Relaxed structures from a DFT study of these cases:
- bis(cyclopentadienyl)ruthenium adsorbed on bare TiC(100)
- the reaction RuCp2 → C10H9Ru* + H* (by C-H scission; RuCp2 = bis(cyclopentadienyl)ruthenium) on bare TiC(100)
- the reaction RuCp2 → Ru(C5H5)* + C5H5* (RuCp2 = bis(cyclopentadienyl)ruthenium) on bare TiC(100)

They can include metastable forms and reference structures, such as a clean host or a free molecule. Learned potentials proposed many of the starting structures, and made any amorphous part.

A slab (C62H10RuTi52), relaxed in r2SCAN+rVV10 with the first 52 atoms held:
125
Lattice="11.0156 0 0 0 11.0156 0 0 0 27.5" pbc="T T F"
C 0 0 6
Ti 2.118 0.424 6
C 4.237 0.847 6
Ti 6.355 1.271 6
C 8.474 1.695 6
Ti 10.592 2.118 6
C 1.695 2.542 6
Ti 3.813 2.966 6
C 5.932 3.389 6
Ti 8.05 3.813 6
C 10.168 4.237 6
Ti 1.271 4.66 6
C 3.389 5.084 6
Ti 5.508 5.508 6
C 7.626 5.932 6
Ti 9.745 6.355 6
C 0.847 6.779 6
Ti 2.966 7.203 6
C 5.084 7.626 6
Ti 7.203 8.05 6
C 9.321 8.474 6
Ti 0.424 8.897 6
C 2.542 9.321 6
Ti 4.66 9.745 6
C 6.779 10.168 6
Ti 8.897 10.592 6
Ti 0 0 8.16
C 2.118 0.424 8.16
Ti 4.237 0.847 8.16
C 6.355 1.271 8.16
Ti 8.474 1.695 8.16
C 10.592 2.118 8.16
Ti 1.695 2.542 8.16
C 3.813 2.966 8.16
Ti 5.932 3.389 8.16
C 8.05 3.813 8.16
Ti 10.168 4.237 8.16
C 1.271 4.66 8.16
Ti 3.389 5.084 8.16
C 5.508 5.508 8.16
Ti 7.626 5.932 8.16
C 9.745 6.355 8.16
Ti 0.847 6.779 8.16
C 2.966 7.203 8.16
Ti 5.084 7.626 8.16
C 7.203 8.05 8.16
Ti 9.321 8.474 8.16
C 0.424 8.897 8.16
Ti 2.542 9.321 8.16
C 4.66 9.745 8.16
Ti 6.779 10.168 8.16
C 8.897 10.592 8.16
C 0 0 10.32
Ti 2.118 0.424 10.298
C 4.237 0.847 10.321
Ti 6.356 1.269 10.299
C 8.474 1.695 10.32
Ti 10.592 2.119 10.297
C 1.695 2.542 10.32
Ti 3.813 2.965 10.298
C 5.932 3.389 10.321
Ti 8.049 3.814 10.298
C 10.168 4.237 10.32
Ti 1.271 4.66 10.298
C 3.389 5.084 10.32
Ti 5.508 5.507 10.297
C 7.627 5.929 10.319
Ti 9.744 6.356 10.299
C 0.847 6.779 10.321
Ti 2.967 7.203 10.298
C 5.081 7.626 10.318
Ti 7.203 8.05 10.3
C 9.323 8.474 10.32
Ti 0.422 8.897 10.299
C 2.542 9.321 10.321
Ti 4.66 9.745 10.298
C 6.778 10.171 10.319
Ti 8.897 10.591 10.299
Ti -0.001 0.001 12.398
Ti 4.237 0.847 12.399
Ti 8.474 1.695 12.397
Ti 1.695 2.542 12.399
Ti 5.932 3.39 12.399
Ti 10.169 4.238 12.397
Ti 3.39 5.084 12.398
Ti 7.625 5.935 12.402
Ti 0.847 6.778 12.399
Ti 5.088 7.627 12.399
Ti 9.316 8.473 12.408
Ti 2.542 9.321 12.399
Ti 6.78 10.164 12.404
C 2.118 0.424 12.504
C 6.356 1.27 12.508
C 10.592 2.119 12.504
C 3.813 2.966 12.504
C 8.05 3.814 12.508
C 1.271 4.66 12.504
C 5.507 5.507 12.504
C 9.747 6.354 12.501
C 2.966 7.203 12.507
C 7.199 8.049 12.456
C 0.423 8.897 12.509
C 4.659 9.745 12.504
C 8.898 10.595 12.501
H 9.549 8.703 15.435
C 8.507 8.42 15.5
C 7.393 9.317 15.547
H 7.449 10.396 15.513
H 8.594 6.182 15.56
C 8 7.083 15.574
C 6.199 8.536 15.647
H 5.9 6.315 15.721
C 6.574 7.155 15.664
H 5.192 8.922 15.69
Ru 7.452 8.158 17.392
H 9.771 8.822 19.036
C 8.734 8.535 19.111
H 7.663 10.502 19.119
H 8.832 6.298 19.171
C 8.236 7.198 19.181
C 6.429 8.638 19.25
C 7.617 9.425 19.153
H 6.142 6.418 19.333
C 6.811 7.261 19.267
H 5.42 9.016 19.302

A slab (C62H10RuTi52), relaxed in r2SCAN+rVV10 with the first 52 atoms held:
125
Lattice="11.0156 0 0 0 11.0156 0 0 0 27.5" pbc="T T F"
C 0 0 6
Ti 2.118 0.424 6
C 4.237 0.847 6
Ti 6.355 1.271 6
C 8.474 1.695 6
Ti 10.592 2.118 6
C 1.695 2.542 6
Ti 3.813 2.966 6
C 5.932 3.389 6
Ti 8.05 3.813 6
C 10.168 4.237 6
Ti 1.271 4.66 6
C 3.389 5.084 6
Ti 5.508 5.508 6
C 7.626 5.932 6
Ti 9.745 6.355 6
C 0.847 6.779 6
Ti 2.966 7.203 6
C 5.084 7.626 6
Ti 7.203 8.05 6
C 9.321 8.474 6
Ti 0.424 8.897 6
C 2.542 9.321 6
Ti 4.66 9.745 6
C 6.779 10.168 6
Ti 8.897 10.592 6
Ti 0 0 8.16
C 2.118 0.424 8.16
Ti 4.237 0.847 8.16
C 6.355 1.271 8.16
Ti 8.474 1.695 8.16
C 10.592 2.118 8.16
Ti 1.695 2.542 8.16
C 3.813 2.966 8.16
Ti 5.932 3.389 8.16
C 8.05 3.813 8.16
Ti 10.168 4.237 8.16
C 1.271 4.66 8.16
Ti 3.389 5.084 8.16
C 5.508 5.508 8.16
Ti 7.626 5.932 8.16
C 9.745 6.355 8.16
Ti 0.847 6.779 8.16
C 2.966 7.203 8.16
Ti 5.084 7.626 8.16
C 7.203 8.05 8.16
Ti 9.321 8.474 8.16
C 0.424 8.897 8.16
Ti 2.542 9.321 8.16
C 4.66 9.745 8.16
Ti 6.779 10.168 8.16
C 8.897 10.592 8.16
C 0 0 10.321
Ti 2.118 0.423 10.298
C 4.237 0.847 10.321
Ti 6.356 1.27 10.298
C 8.474 1.695 10.32
Ti 10.592 2.119 10.297
C 1.695 2.542 10.32
Ti 3.814 2.966 10.298
C 5.932 3.39 10.321
Ti 8.049 3.815 10.298
C 10.168 4.236 10.319
Ti 1.272 4.66 10.297
C 3.39 5.084 10.32
Ti 5.508 5.508 10.298
C 7.627 5.93 10.319
Ti 9.744 6.356 10.3
C 0.848 6.779 10.32
Ti 2.967 7.203 10.298
C 5.081 7.626 10.318
Ti 7.204 8.05 10.3
C 9.323 8.474 10.321
Ti 0.421 8.897 10.299
C 2.542 9.321 10.321
Ti 4.66 9.745 10.297
C 6.778 10.171 10.319
Ti 8.898 10.591 10.299
Ti -0.001 0 12.398
Ti 4.237 0.847 12.399
Ti 8.474 1.695 12.397
Ti 1.695 2.542 12.399
Ti 5.932 3.39 12.4
Ti 10.169 4.238 12.397
Ti 3.39 5.084 12.398
Ti 7.625 5.936 12.405
Ti 0.848 6.777 12.396
Ti 5.087 7.628 12.397
Ti 9.316 8.472 12.413
Ti 2.542 9.321 12.399
Ti 6.779 10.165 12.401
C 2.119 0.424 12.504
C 6.356 1.271 12.507
C 10.593 2.118 12.504
C 3.814 2.966 12.504
C 8.051 3.814 12.508
C 1.272 4.66 12.503
C 5.508 5.508 12.505
C 9.749 6.352 12.497
C 2.966 7.202 12.506
C 7.198 8.051 12.458
C 0.423 8.897 12.51
C 4.66 9.745 12.505
C 8.899 10.596 12.501
H 9.82 8.008 15.329
C 8.745 8.037 15.446
H 8.183 5.865 15.452
C 7.876 6.9 15.516
C 7.942 9.215 15.581
H 8.303 10.231 15.559
C 6.54 7.376 15.692
C 6.58 8.805 15.731
H 5.656 6.761 15.769
H 5.728 9.46 15.841
Ru 7.758 8.01 17.387
H 10.251 7.76 18.885
H 8.491 5.724 19.05
C 9.185 7.853 19.022
C 8.253 6.774 19.109
C 8.458 9.077 19.148
H 8.88 10.069 19.126
C 6.949 7.331 19.288
C 7.076 8.754 19.313
H 6.03 6.774 19.39
H 6.27 9.461 19.436

A slab (C62H10RuTi52), relaxed in r2SCAN+rVV10 with the first 52 atoms held:
125
Lattice="11.0156 0 0 0 11.0156 0 0 0 27.5" pbc="T T F"
C 0 0 6
Ti 2.118 0.424 6
C 4.237 0.847 6
Ti 6.355 1.271 6
C 8.474 1.695 6
Ti 10.592 2.118 6
C 1.695 2.542 6
Ti 3.813 2.966 6
C 5.932 3.389 6
Ti 8.05 3.813 6
C 10.168 4.237 6
Ti 1.271 4.66 6
C 3.389 5.084 6
Ti 5.508 5.508 6
C 7.626 5.932 6
Ti 9.745 6.355 6
C 0.847 6.779 6
Ti 2.966 7.203 6
C 5.084 7.626 6
Ti 7.203 8.05 6
C 9.321 8.474 6
Ti 0.424 8.897 6
C 2.542 9.321 6
Ti 4.66 9.745 6
C 6.779 10.168 6
Ti 8.897 10.592 6
Ti 0 0 8.16
C 2.118 0.424 8.16
Ti 4.237 0.847 8.16
C 6.355 1.271 8.16
Ti 8.474 1.695 8.16
C 10.592 2.118 8.16
Ti 1.695 2.542 8.16
C 3.813 2.966 8.16
Ti 5.932 3.389 8.16
C 8.05 3.813 8.16
Ti 10.168 4.237 8.16
C 1.271 4.66 8.16
Ti 3.389 5.084 8.16
C 5.508 5.508 8.16
Ti 7.626 5.932 8.16
C 9.745 6.355 8.16
Ti 0.847 6.779 8.16
C 2.966 7.203 8.16
Ti 5.084 7.626 8.16
C 7.203 8.05 8.16
Ti 9.321 8.474 8.16
C 0.424 8.897 8.16
Ti 2.542 9.321 8.16
C 4.66 9.745 8.16
Ti 6.779 10.168 8.16
C 8.897 10.592 8.16
C 0 -0.001 10.321
Ti 2.118 0.423 10.298
C 4.237 0.847 10.321
Ti 6.356 1.27 10.298
C 8.474 1.695 10.32
Ti 10.592 2.119 10.297
C 1.695 2.542 10.32
Ti 3.814 2.965 10.298
C 5.932 3.389 10.321
Ti 8.049 3.815 10.299
C 10.168 4.236 10.319
Ti 1.272 4.66 10.297
C 3.39 5.084 10.32
Ti 5.509 5.508 10.298
C 7.626 5.93 10.32
Ti 9.744 6.356 10.3
C 0.848 6.779 10.32
Ti 2.967 7.203 10.298
C 5.081 7.626 10.318
Ti 7.204 8.05 10.3
C 9.323 8.474 10.321
Ti 0.421 8.897 10.299
C 2.542 9.321 10.321
Ti 4.66 9.745 10.297
C 6.778 10.171 10.319
Ti 8.898 10.591 10.299
Ti -0.001 0 12.399
Ti 4.237 0.847 12.399
Ti 8.474 1.695 12.398
Ti 1.695 2.542 12.399
Ti 5.932 3.39 12.399
Ti 10.169 4.238 12.396
Ti 3.391 5.084 12.398
Ti 7.625 5.936 12.407
Ti 0.847 6.777 12.396
Ti 5.087 7.628 12.398
Ti 9.316 8.472 12.412
Ti 2.541 9.32 12.399
Ti 6.779 10.165 12.4
C 2.118 0.424 12.504
C 6.356 1.271 12.507
C 10.593 2.118 12.504
C 3.814 2.965 12.504
C 8.051 3.814 12.509
C 1.272 4.66 12.504
C 5.507 5.507 12.504
C 9.749 6.352 12.497
C 2.966 7.202 12.505
C 7.198 8.052 12.459
C 0.423 8.897 12.51
C 4.66 9.745 12.505
C 8.898 10.595 12.502
H 9.792 7.997 15.34
H 8.213 5.808 15.413
C 7.878 6.834 15.495
C 8.716 7.995 15.454
C 7.881 9.147 15.61
H 8.216 10.173 15.612
H 5.661 6.63 15.735
C 6.529 7.271 15.675
C 6.531 8.698 15.746
H 5.663 9.328 15.869
Ru 7.723 7.897 17.391
H 10.214 7.823 18.912
H 8.643 5.634 18.992
C 9.143 7.816 19.04
C 8.311 6.656 19.082
C 8.309 8.965 19.194
H 8.639 9.992 19.205
H 6.095 6.449 19.333
C 6.961 7.088 19.261
C 6.96 8.515 19.331
H 6.093 9.143 19.466

A slab (C62H10RuTi52), relaxed in r2SCAN+rVV10 with the first 52 atoms held:
125
Lattice="11.0156 0 0 0 11.0156 0 0 0 27.5" pbc="T T F"
C 0 0 6
Ti 2.118 0.424 6
C 4.237 0.847 6
Ti 6.355 1.271 6
C 8.474 1.695 6
Ti 10.592 2.118 6
C 1.695 2.542 6
Ti 3.813 2.966 6
C 5.932 3.389 6
Ti 8.05 3.813 6
C 10.168 4.237 6
Ti 1.271 4.66 6
C 3.389 5.084 6
Ti 5.508 5.508 6
C 7.626 5.932 6
Ti 9.745 6.355 6
C 0.847 6.779 6
Ti 2.966 7.203 6
C 5.084 7.626 6
Ti 7.203 8.05 6
C 9.321 8.474 6
Ti 0.424 8.897 6
C 2.542 9.321 6
Ti 4.66 9.745 6
C 6.779 10.168 6
Ti 8.897 10.592 6
Ti 0 0 8.16
C 2.118 0.424 8.16
Ti 4.237 0.847 8.16
C 6.355 1.271 8.16
Ti 8.474 1.695 8.16
C 10.592 2.118 8.16
Ti 1.695 2.542 8.16
C 3.813 2.966 8.16
Ti 5.932 3.389 8.16
C 8.05 3.813 8.16
Ti 10.168 4.237 8.16
C 1.271 4.66 8.16
Ti 3.389 5.084 8.16
C 5.508 5.508 8.16
Ti 7.626 5.932 8.16
C 9.745 6.355 8.16
Ti 0.847 6.779 8.16
C 2.966 7.203 8.16
Ti 5.084 7.626 8.16
C 7.203 8.05 8.16
Ti 9.321 8.474 8.16
C 0.424 8.897 8.16
Ti 2.542 9.321 8.16
C 4.66 9.745 8.16
Ti 6.779 10.168 8.16
C 8.897 10.592 8.16
Ti 2.118 0.422 10.305
C 4.238 0.849 10.317
Ti 6.354 1.273 10.294
C 8.472 1.697 10.317
Ti 10.59 2.122 10.294
C 1.694 2.546 10.317
Ti 3.815 2.968 10.294
C 5.931 3.391 10.318
Ti 8.049 3.812 10.295
C 10.168 4.235 10.32
Ti 1.272 4.655 10.291
C 3.39 5.083 10.317
Ti 5.51 5.506 10.294
C 7.625 5.931 10.318
Ti 9.742 6.354 10.298
C 0.847 6.782 10.319
Ti 2.968 7.205 10.302
C 5.086 7.628 10.319
Ti 7.197 8.05 10.292
C 9.324 8.474 10.329
Ti 0.433 8.89 10.314
C 2.539 9.321 10.33
Ti 4.66 9.746 10.296
C 6.775 10.169 10.318
Ti 8.897 10.593 10.302
C 0.001 11.011 10.337
Ti 11.002 0.046 12.413
Ti 4.237 0.857 12.391
Ti 8.465 1.699 12.394
Ti 1.7 2.546 12.393
Ti 5.931 3.391 12.398
Ti 10.163 4.238 12.396
Ti 3.394 5.086 12.393
Ti 7.624 5.928 12.396
Ti 0.85 6.742 12.392
Ti 5.084 7.622 12.393
Ti 9.28 8.47 12.394
Ti 2.569 9.334 12.434
Ti 6.774 10.176 12.394
C 2.126 0.447 12.483
C 6.354 1.275 12.5
C 10.59 2.119 12.509
C 3.815 2.968 12.501
C 8.047 3.814 12.502
C 1.27 4.661 12.501
C 5.51 5.508 12.501
C 9.734 6.347 12.497
C 2.987 7.189 12.489
C 7.203 8.053 12.508
C 4.661 9.75 12.509
C 8.883 10.603 12.488
C 0.433 8.874 12.594
C 0.657 8.474 14.206
H 0.74 7.37 14.373
H 2.85 8.907 14.826
H 9.502 8.676 14.936
C 1.801 9.178 14.918
C 10.529 9.025 15.027
C 1.308 10.437 15.403
C 10.893 10.356 15.434
H 1.9 0.281 15.675
H 10.22 0.117 15.766
Ru 0.728 8.893 16.764
H 2.021 6.518 17.934
H 10.35 6.68 18.119
C 1.456 7.393 18.218
C 0.033 7.479 18.316
C 2.001 8.666 18.561
H 3.049 8.922 18.587
C 10.713 8.803 18.719
H 9.716 9.182 18.885
C 0.913 9.541 18.856
H 0.995 10.575 19.152

A slab (C62H10RuTi52), relaxed in r2SCAN+rVV10 with the first 52 atoms held:
125
Lattice="11.0156 0 0 0 11.0156 0 0 0 27.5" pbc="T T F"
C 0 0 6
Ti 2.118 0.424 6
C 4.237 0.847 6
Ti 6.355 1.271 6
C 8.474 1.695 6
Ti 10.592 2.118 6
C 1.695 2.542 6
Ti 3.813 2.966 6
C 5.932 3.389 6
Ti 8.05 3.813 6
C 10.168 4.237 6
Ti 1.271 4.66 6
C 3.389 5.084 6
Ti 5.508 5.508 6
C 7.626 5.932 6
Ti 9.745 6.355 6
C 0.847 6.779 6
Ti 2.966 7.203 6
C 5.084 7.626 6
Ti 7.203 8.05 6
C 9.321 8.474 6
Ti 0.424 8.897 6
C 2.542 9.321 6
Ti 4.66 9.745 6
C 6.779 10.168 6
Ti 8.897 10.592 6
Ti 0 0 8.16
C 2.118 0.424 8.16
Ti 4.237 0.847 8.16
C 6.355 1.271 8.16
Ti 8.474 1.695 8.16
C 10.592 2.118 8.16
Ti 1.695 2.542 8.16
C 3.813 2.966 8.16
Ti 5.932 3.389 8.16
C 8.05 3.813 8.16
Ti 10.168 4.237 8.16
C 1.271 4.66 8.16
Ti 3.389 5.084 8.16
C 5.508 5.508 8.16
Ti 7.626 5.932 8.16
C 9.745 6.355 8.16
Ti 0.847 6.779 8.16
C 2.966 7.203 8.16
Ti 5.084 7.626 8.16
C 7.203 8.05 8.16
Ti 9.321 8.474 8.16
C 0.424 8.897 8.16
Ti 2.542 9.321 8.16
C 4.66 9.745 8.16
Ti 6.779 10.168 8.16
C 8.897 10.592 8.16
C 0 0.001 10.319
Ti 2.119 0.425 10.297
C 4.237 0.848 10.32
Ti 6.355 1.271 10.298
C 8.473 1.695 10.32
Ti 10.592 2.118 10.298
C 1.695 2.542 10.321
Ti 3.813 2.966 10.299
C 5.931 3.389 10.32
Ti 8.049 3.813 10.297
C 10.168 4.236 10.319
Ti 1.271 4.661 10.298
C 3.389 5.085 10.321
Ti 5.508 5.508 10.298
C 7.625 5.931 10.319
Ti 9.744 6.356 10.298
C 0.848 6.779 10.319
Ti 2.966 7.202 10.297
C 5.084 7.626 10.32
Ti 7.203 8.05 10.299
C 9.32 8.474 10.321
Ti 0.423 8.897 10.298
C 2.543 9.321 10.319
Ti 4.661 9.745 10.298
C 6.779 10.168 10.32
Ti 8.897 10.591 10.299
Ti 0.002 0.001 12.399
Ti 4.237 0.847 12.4
Ti 8.474 1.695 12.399
Ti 1.694 2.542 12.401
Ti 5.931 3.389 12.401
Ti 10.167 4.236 12.396
Ti 3.389 5.085 12.401
Ti 7.626 5.929 12.399
Ti 0.846 6.78 12.399
Ti 5.084 7.627 12.399
Ti 9.323 8.472 12.406
Ti 2.542 9.322 12.396
Ti 6.779 10.168 12.4
C 2.119 0.424 12.501
C 6.355 1.271 12.503
C 10.592 2.119 12.502
C 3.813 2.966 12.503
C 8.05 3.813 12.501
C 1.269 4.661 12.505
C 5.507 5.508 12.503
C 9.744 6.354 12.493
C 2.964 7.204 12.505
C 7.201 8.05 12.502
C 0.425 8.898 12.492
C 4.66 9.745 12.503
C 8.897 10.593 12.502
H 10.042 10.229 14.95
H 7.977 7.165 14.955
H 10.215 5.665 15.211
H 1.257 8.716 15.203
C 8.448 6.864 15.882
C 10.502 9.909 15.876
C 9.632 6.074 16.022
C 0.662 9.107 16.015
Ru 9.983 8.046 16.892
C 7.991 7.211 17.19
C 10.013 10.207 17.184
C 9.904 5.932 17.416
H 7.117 7.801 17.419
C 0.899 8.911 17.409
H 9.14 10.798 17.414
H 10.729 5.387 17.848
H 1.713 8.35 17.84
C 8.891 6.635 18.138
C 10.885 9.59 18.132
H 8.817 6.715 19.211
H 10.786 9.632 19.205

A slab (C62H10RuTi52), relaxed in r2SCAN+rVV10 with the first 52 atoms held:
125
Lattice="11.0156 0 0 0 11.0156 0 0 0 27.5" pbc="T T F"
C 0 0 6
Ti 2.118 0.424 6
C 4.237 0.847 6
Ti 6.355 1.271 6
C 8.474 1.695 6
Ti 10.592 2.118 6
C 1.695 2.542 6
Ti 3.813 2.966 6
C 5.932 3.389 6
Ti 8.05 3.813 6
C 10.168 4.237 6
Ti 1.271 4.66 6
C 3.389 5.084 6
Ti 5.508 5.508 6
C 7.626 5.932 6
Ti 9.745 6.355 6
C 0.847 6.779 6
Ti 2.966 7.203 6
C 5.084 7.626 6
Ti 7.203 8.05 6
C 9.321 8.474 6
Ti 0.424 8.897 6
C 2.542 9.321 6
Ti 4.66 9.745 6
C 6.779 10.168 6
Ti 8.897 10.592 6
Ti 0 0 8.16
C 2.118 0.424 8.16
Ti 4.237 0.847 8.16
C 6.355 1.271 8.16
Ti 8.474 1.695 8.16
C 10.592 2.118 8.16
Ti 1.695 2.542 8.16
C 3.813 2.966 8.16
Ti 5.932 3.389 8.16
C 8.05 3.813 8.16
Ti 10.168 4.237 8.16
C 1.271 4.66 8.16
Ti 3.389 5.084 8.16
C 5.508 5.508 8.16
Ti 7.626 5.932 8.16
C 9.745 6.355 8.16
Ti 0.847 6.779 8.16
C 2.966 7.203 8.16
Ti 5.084 7.626 8.16
C 7.203 8.05 8.16
Ti 9.321 8.474 8.16
C 0.424 8.897 8.16
Ti 2.542 9.321 8.16
C 4.66 9.745 8.16
Ti 6.779 10.168 8.16
C 8.897 10.592 8.16
C 0.003 0.001 10.318
Ti 2.117 0.423 10.298
C 4.237 0.847 10.32
Ti 6.356 1.27 10.299
C 8.473 1.697 10.319
Ti 10.592 2.119 10.297
C 1.695 2.542 10.32
Ti 3.813 2.966 10.297
C 5.931 3.39 10.32
Ti 8.05 3.812 10.298
C 10.168 4.237 10.321
Ti 1.271 4.661 10.298
C 3.389 5.084 10.32
Ti 5.508 5.507 10.297
C 7.626 5.931 10.32
Ti 9.744 6.357 10.299
C 0.847 6.779 10.321
Ti 2.966 7.203 10.298
C 5.084 7.626 10.32
Ti 7.202 8.051 10.299
C 9.322 8.471 10.319
Ti 0.423 8.897 10.298
C 2.542 9.321 10.321
Ti 4.663 9.745 10.299
C 6.777 10.168 10.32
Ti 8.896 10.592 10.3
Ti 11.012 -0.001 12.399
Ti 4.237 0.848 12.398
Ti 8.475 1.691 12.401
Ti 1.694 2.542 12.399
Ti 5.931 3.388 12.397
Ti 10.168 4.237 12.399
Ti 3.389 5.084 12.399
Ti 7.625 5.932 12.397
Ti 0.847 6.78 12.399
Ti 5.085 7.625 12.398
Ti 9.32 8.478 12.404
Ti 2.542 9.321 12.399
Ti 6.784 10.169 12.411
C 2.118 0.424 12.506
C 6.353 1.273 12.501
C 10.592 2.119 12.504
C 3.813 2.966 12.504
C 8.049 3.812 12.507
C 1.271 4.661 12.504
C 5.507 5.507 12.504
C 9.744 6.356 12.509
C 2.965 7.202 12.504
C 7.2 8.046 12.5
C 0.425 8.897 12.504
C 4.661 9.744 12.51
C 8.901 10.594 12.457
H 6.479 9.904 15.384
H 8.578 8.208 15.482
C 8.634 9.286 15.534
C 7.521 10.186 15.475
C 8.026 0.505 15.581
H 7.433 1.407 15.565
C 9.449 0.43 15.7
H 10.83 9.678 15.73
C 9.825 10.066 15.672
H 10.123 1.27 15.785
Ru 8.53 10.42 17.393
H 6.183 9.686 18.969
H 8.322 8.05 19.088
C 8.345 9.127 19.135
C 7.211 9.994 19.073
C 7.679 0.325 19.172
H 7.065 1.212 19.157
C 9.102 0.29 19.295
H 10.528 9.579 19.348
C 9.514 9.937 19.272
H 9.751 1.146 19.39

A slab (C62H10RuTi52, net moment 0.8 μB), relaxed in r2SCAN+rVV10 with the first 52 atoms held:
125
Lattice="11.0156 0 0 0 11.0156 0 0 0 27.5" pbc="T T F"
C 0 0 6
Ti 2.118 0.424 6
C 4.237 0.847 6
Ti 6.355 1.271 6
C 8.473 1.695 6
Ti 10.592 2.118 6
C 1.695 2.542 6
Ti 3.813 2.966 6
C 5.931 3.389 6
Ti 8.05 3.813 6
C 10.168 4.237 6
Ti 1.271 4.66 6
C 3.389 5.084 6
Ti 5.508 5.508 6
C 7.626 5.931 6
Ti 9.745 6.355 6
C 0.847 6.779 6
Ti 2.966 7.203 6
C 5.084 7.626 6
Ti 7.203 8.05 6
C 9.321 8.473 6
Ti 0.424 8.897 6
C 2.542 9.321 6
Ti 4.66 9.745 6
C 6.779 10.168 6
Ti 8.897 10.592 6
Ti 0 0 8.16
C 2.118 0.424 8.16
Ti 4.237 0.847 8.16
C 6.355 1.271 8.16
Ti 8.473 1.695 8.16
C 10.592 2.118 8.16
Ti 1.695 2.542 8.16
C 3.813 2.966 8.16
Ti 5.931 3.389 8.16
C 8.05 3.813 8.16
Ti 10.168 4.237 8.16
C 1.271 4.66 8.16
Ti 3.389 5.084 8.16
C 5.508 5.508 8.16
Ti 7.626 5.931 8.16
C 9.745 6.355 8.16
Ti 0.847 6.779 8.16
C 2.966 7.203 8.16
Ti 5.084 7.626 8.16
C 7.203 8.05 8.16
Ti 9.321 8.473 8.16
C 0.424 8.897 8.16
Ti 2.542 9.321 8.16
C 4.66 9.745 8.16
Ti 6.779 10.168 8.16
C 8.897 10.592 8.16
C 11.011 0 10.319
Ti 2.12 0.422 10.308
C 4.237 0.844 10.332
Ti 6.352 1.269 10.31
C 8.477 1.697 10.317
Ti 10.589 2.12 10.293
C 1.694 2.545 10.317
Ti 3.812 2.969 10.293
C 5.932 3.394 10.317
Ti 8.052 3.817 10.291
C 10.168 4.237 10.316
Ti 1.27 4.658 10.292
C 3.389 5.08 10.317
Ti 5.51 5.504 10.293
C 7.629 5.93 10.315
Ti 9.748 6.354 10.293
C 0.846 6.778 10.317
Ti 2.967 7.203 10.306
C 5.084 7.63 10.334
Ti 7.202 8.053 10.306
C 9.326 8.475 10.32
Ti 0.42 8.896 10.294
C 2.545 9.321 10.334
Ti 4.661 9.744 10.274
C 6.776 10.168 10.334
Ti 8.901 10.594 10.294
Ti 11.009 0.009 12.397
Ti 4.221 0.918 12.427
Ti 8.477 1.71 12.393
Ti 1.681 2.548 12.394
Ti 5.942 3.4 12.395
Ti 10.169 4.238 12.396
Ti 3.383 5.075 12.393
Ti 7.639 5.93 12.389
Ti 0.845 6.766 12.393
Ti 5.097 7.565 12.421
Ti 9.33 8.464 12.398
Ti 2.482 9.305 12.42
Ti 6.845 10.179 12.426
C 2.089 0.446 12.495
C 6.38 1.306 12.492
C 10.591 2.126 12.5
C 3.812 2.972 12.507
C 8.055 3.819 12.501
C 1.267 4.661 12.5
C 5.51 5.509 12.489
C 9.747 6.353 12.5
C 2.949 7.18 12.494
C 7.229 8.033 12.494
C 0.424 8.897 12.506
C 4.654 9.724 12.521
C 8.9 10.596 12.511
Ru 4.714 9.949 14.339
H 3.788 5.876 15.083
H 6.393 5.27 15.161
H 5.144 1.473 15.702
C 4.985 0.426 15.914
H 7.063 10.607 15.947
H 2.756 0.266 16.02
C 5.762 5.504 16.005
C 4.414 5.802 15.964
C 6.001 10.445 16.05
C 3.72 10.803 16.093
C 5.365 9.198 16.316
C 3.957 9.416 16.339
H 5.852 8.24 16.427
H 3.209 8.656 16.493
C 3.955 6.047 17.33
C 6.167 5.569 17.364
H 2.939 6.287 17.611
H 7.167 5.387 17.734
C 5.029 5.911 18.17
H 5.031 6.028 19.243
